Calculated properties

We ran DFT-PBE on Pt3Bi2Se2 (I213) (-1% uniaxial strain along [110]) and found that its density ρ is 11.82 g/cm3, its average distance from each atom to its closest neighbor is 2.569 Å, its shortest center-to-vertex distance in the Pt coordination polyhedron is 2.461 Å, its longest Pt–neighbour distance in the first coordination sphere is 2.466 Å and its mean transverse strain ε_trans is 0.428 %.
We ran DFT-PBEsol on HfMn2 (P63/mmc) and found that its density ρ is 11.86 g/cm3, its average distance from each atom to its closest neighbor is 2.528 Å, its lattice parameter a is 4.824 Å, its c is 8.010 Å and its mean distance d_avg of the 16 nearest atoms from the Hf site is 2.873 Å. When HfMn2 (P63/mmc) is measured, a = 5.007, c = 8.237 Å (MgZn2 type (C14)).
When Rb4RhAuC4 (P-3m1) is calculated with DFT-PBE, the density ρ is 4.126 g/cm3, the average distance from each atom to its closest neighbor is 2.202 Å, the lattice parameter a is 5.524 Å, the c is 10.50 Å and the mean distance d_avg of the 2 nearest atoms from the Rh site is 1.979 Å.
When TiMoN2 (Pmm2) is calculated with DFT-PBEsol, the density ρ is 7.423 g/cm3, the average distance from each atom to its closest neighbor is 2.130 Å, the lattice parameter a is 2.752 Å, the cell length b is 2.845 Å, the c is 4.910 Å and the mean distance d_avg of the 6 nearest atoms from the Mo site is 2.146 Å.
When TiTaSe2Te2 (Pm) is calculated with DFT-PBE, the density ρ is 6.508 g/cm3, the average distance from each atom to its closest neighbor is 2.646 Å, the lattice parameter a is 6.295 Å, the cell length b is 3.622 Å, the c is 7.188 Å and the β angle of the conventional unit cell is 92.33 degrees.
When zinc-blende GaSb (-1% equibiaxial strain in (001)) is calculated with DFT-PBEsol, the density ρ is 5.633 g/cm3, the average distance from each atom to its closest neighbor is 2.637 Å, the shortest center-to-vertex distance in the Sb coordination polyhedron is 2.637 Å, the longest Sb–neighbour distance in the first coordination sphere is 2.637 Å and the strain perpendicular to the (001) plane is 0.918 %. In experiments on unstrained GaSb (F-43m), the density is 5.61 g/cm³ (300 K).
When Ag3Bi2PS6 (P-3m1) is calculated with DFT-PBE, the density ρ is 6.380 g/cm3, the average distance from each atom to its closest neighbor is 2.733 Å, the lattice parameter a is 3.903 Å, the c is 19.03 Å and the mean distance d_avg of the 6 nearest atoms from the P site is 2.598 Å.
We ran DFT-PBEsol on Pd4Ni2Ge3 (Amm2) and found that its density ρ is 10.18 g/cm3, its average distance from each atom to its closest neighbor is 2.466 Å, its lattice parameter a is 3.083 Å, its c is 6.783 Å and its mean distance between the Pd site and its first-shell neighbors is 2.661 Å.
When PbSnO3 (P4mm) is calculated with rev-vdW-DF2, the density ρ is 8.879 g/cm3, the average distance from each atom to its closest neighbor is 2.152 Å, the lattice parameter a is 4.102 Å and the mean distance between the Sn site and its first-shell neighbors is 2.018 Å. Measurements on PbSnO3 (phase not stated) find a density of 8.1 g/cm³.
We ran r²SCAN+D3(BJ) on SiI3 (C2/m) and found that its density ρ is 4.035 g/cm3, its average distance from each atom to its closest neighbor is 2.416 Å, its lattice parameter a is 7.205 Å, its cell length b is 12.45 Å, its c is 7.879 Å and its β angle of the conventional unit cell is 107.8 degrees.
When AsNbO4 (Pnna) is calculated with DFT-PBEsol, the density ρ is 4.832 g/cm3, the average distance from each atom to its closest neighbor is 1.839 Å, the lattice parameter a is 5.443 Å, the cell length b is 11.70 Å, the c is 5.005 Å and the mean distance d_avg of the 4 nearest atoms from the As site is 1.978 Å.
When Sr2ZrRuO6 (I4/m) is calculated with DFT-PBEsol, the density ρ is 6.002 g/cm3, the average distance from each atom to its closest neighbor is 2.111 Å, the lattice parameter a is 5.634 Å, the c is 8.078 Å and the mean distance d_avg of the 6 nearest atoms from the Ru site is 1.972 Å.
We ran DFT-PBE on TiTeO4 (Cmmm) and found that its density ρ is 5.288 g/cm3, its average distance from each atom to its closest neighbor is 2.022 Å, its lattice parameter a is 6.874 Å, its cell length b is 6.880 Å, its c is 3.180 Å and its mean distance d_avg of the 6 nearest atoms from the Ti site is 2.008 Å.
We ran DFT-PBEsol on ZrVN2 (P4/mmm) and found that its density ρ is 6.812 g/cm3, its average distance from each atom to its closest neighbor is 2.180 Å, its lattice parameter a is 3.084 Å, its c is 4.363 Å and its mean distance d_avg of the 6 nearest atoms from the V site is 2.181 Å.
We ran DFT-PBE on Mg4ZnS5 (C2/m) and found that its density ρ is 3.047 g/cm3, its average distance from each atom to its closest neighbor is 2.587 Å, its lattice parameter a is 12.19 Å, its cell length b is 3.679 Å, its c is 9.007 Å and its β angle of the conventional unit cell is 119.4 degrees.
When ZrSiC2 (P3m1) is calculated with DFT-PBEsol, the density ρ is 4.527 g/cm3, the average distance from each atom to its closest neighbor is 1.979 Å, the lattice parameter a is 3.315 Å and the mean distance d_avg of the 4 nearest atoms from the Zr site is 2.132 Å.